Simulation summary

With DFT-PBEsol, we obtain for trigonal B$_{4}$Al$_{2}$PSb$_{5}$ in P3m1, trigonal an elastic constant C33 of 204.9 GPa, an elastic constant C44 of 41.04 GPa, a Poisson's ratio (Hill average) of 0.257, a Vickers hardness (empirical estimate) of 7.609 GPa, a longitudinal speed of sound in a polycrystal of 5.473 km/s and a transverse speed of sound in a polycrystal of 3.132 km/s.